When the reaction SiHF3* → SiHF2* + F* on Mo(111) is calculated with harmonic transition-state theory on RPBE//rev-vdW-DF2 (remark: it probably has a faster way to split; the saddle is mainly another motion than the bond's breaking), the log10 of the reverse rate coefficient in s⁻¹ per surface site at 300 °C, for unit coverages of the reacting species is -3.4 and the log₁₀ of the surface reaction probability per collision from the gas phase at 300 °C is -6.9.